Computed values

Calculations on Ti2CuSn (Ama2) with DFT-r2SCAN yield a largest atomic moment of 0.94 μB, a magnetisation of 0.00 T, a size of the spin polarisation at Fermi level of 0.00 % and a lead of parallel spins over the best other order of -29 meV per magnetic atom.